Computed values

KSCN (Pnma) was studied in HSE06, where its calculated E<sub>g</sub> equals 5.33 eV.